We ran GGA-PBEsol on LiRu2Rh2 in R-3m and found that its square-wire resistivity ρ (w = 8 nm, T = 300 K) is 10.0 uOhm cm.